Task: estimate the PET-OMat-S (machine-learned potential) result for Mg4FeSTe4 (I-4).
Answer: elastic stiffness coefficient c44 19.26 GPa, νH 0.337, vL (polycrystal) 3.901 km s⁻¹, polycrystalline shear wave velocity 1.933 km s⁻¹ and elastic-constant Debye temperature TD 206.2 K

Task: estimate the MACE-MPA-0 (machine-learned potential) result for Sn4SO7 (R3).
Answer: elastic stiffness coefficient c44 71.23 GPa, νH 0.327, vL (polycrystal) 5.718 km s⁻¹, polycrystalline shear wave velocity 2.899 km s⁻¹ and elastic-constant Debye temperature TD 416.8 K

Q: What does SevenNet-0 (machine-learned potential) give for CaGdPTe (R3m)?
A: The elastic stiffness coefficient c44 is 32.18 GPa, the νH is 0.271, the vL (polycrystal) is 4.160 km s⁻¹, the polycrystalline shear wave velocity is 2.332 km s⁻¹ and the elastic-constant Debye temperature TD is 254.4 K.

Task: estimate the r²SCAN result for NbMoTi6 (P4/mmm) (remark: doubtful: the cell is unstable against strain in DFT).
Answer: elastic stiffness coefficient c44 36.27 GPa and νH 0.433

Q: What does SevenNet-0 (machine-learned potential) give for Mg2CdZn2O5 (I-4m2)?
A: The elastic stiffness coefficient c44 is 53.81 GPa, the νH is 0.362, the vL (polycrystal) is 5.890 km s⁻¹, the polycrystalline shear wave velocity is 2.742 km s⁻¹ and the elastic-constant Debye temperature TD is 388.9 K.

Task: estimate the PET-OMAD-S (machine-learned potential) result for Li2LaSi2 (P4/mmm).
Answer: elastic stiffness coefficient c44 37.36 GPa, νH 0.232, vL (polycrystal) 4.765 km s⁻¹, polycrystalline shear wave velocity 2.816 km s⁻¹ and elastic-constant Debye temperature TD 345.0 K

Task: estimate the PET-OMat-S (machine-learned potential) result for Nb4Ge4BiSb3 (I4mm).
Answer: elastic stiffness coefficient c44 76.17 GPa, νH 0.261, vL (polycrystal) 4.871 km s⁻¹, polycrystalline shear wave velocity 2.771 km s⁻¹ and elastic-constant Debye temperature TD 338.7 K

Q: What does MACE-MPA-0 (machine-learned potential) give for YInOTe2 (P4/nmm) (same cell size and shape as YInOSe2)?
A: The elastic stiffness coefficient c44 is 18.65 GPa, the νH is 0.166, the vL (polycrystal) is 3.058 km s⁻¹, the polycrystalline shear wave velocity is 1.936 km s⁻¹ and the elastic-constant Debye temperature TD is 226.4 K.

Q: What does SevenNet-0+D3(BJ) (machine-learned potential) give for La2Y3ScS9 (P3m1)?
A: The elastic stiffness coefficient c44 is 42.53 GPa, the νH is 0.403, the vL (polycrystal) is 4.590 km s⁻¹, the polycrystalline shear wave velocity is 1.852 km s⁻¹ and the elastic-constant Debye temperature TD is 219.3 K.

Q: What does MACE-MPA-0 (machine-learned potential) give for BaCuBi (P6_3/mmc)?
A: The elastic stiffness coefficient c44 is 23.80 GPa, the νH is 0.245, the vL (polycrystal) is 3.090 km s⁻¹, the polycrystalline shear wave velocity is 1.796 km s⁻¹ and the elastic-constant Debye temperature TD is 189.0 K.

Task: estimate the SevenNet-0 (machine-learned potential) result for Ca3SeTe2 (P-3m1) (same cell size and shape as Ca3STe2).
Answer: elastic stiffness coefficient c44 26.77 GPa, νH 0.303, vL (polycrystal) 4.227 km s⁻¹, polycrystalline shear wave velocity 2.245 km s⁻¹ and elastic-constant Debye temperature TD 241.3 K

Q: What does HSE06 give for ScNiLiAl (F-43m)?
A: The elastic stiffness coefficient c44 is 56.53 GPa, the νH is 0.268, the vL (polycrystal) is 6.410 km s⁻¹, the polycrystalline shear wave velocity is 3.608 km s⁻¹ and the elastic-constant Debye temperature TD is 488.8 K.

Q: What does MACE-MPA-0 (machine-learned potential) give for YSc2S3 (P-3m1)?
A: The elastic stiffness coefficient c44 is 80.02 GPa, the νH is 0.260, the vL (polycrystal) is 6.389 km s⁻¹, the polycrystalline shear wave velocity is 3.638 km s⁻¹ and the elastic-constant Debye temperature TD is 452.4 K.

Q: What does vdW-DF2 give for CdGaPSe (R3m)?
A: The elastic stiffness coefficient c44 is 20.76 GPa, the νH is 0.274, the vL (polycrystal) is 4.128 km s⁻¹, the polycrystalline shear wave velocity is 2.302 km s⁻¹ and the elastic-constant Debye temperature TD is 254.7 K.

Task: estimate the PET-OMat-S (machine-learned potential) result for Ba2Zn7Ga (P-4m2).
Answer: elastic stiffness coefficient c44 19.77 GPa, νH 0.345, vL (polycrystal) 3.117 km s⁻¹, polycrystalline shear wave velocity 1.517 km s⁻¹ and elastic-constant Debye temperature TD 178.9 K

Q: What does PET-OMat-S (machine-learned potential) give for ordered Mo0.5W0.5Al5 (P312)?
A: The elastic stiffness coefficient c44 is 111.0 GPa, the νH is 0.214, the vL (polycrystal) is 7.487 km s⁻¹, the polycrystalline shear wave velocity is 4.516 km s⁻¹ and the elastic-constant Debye temperature TD is 597.7 K.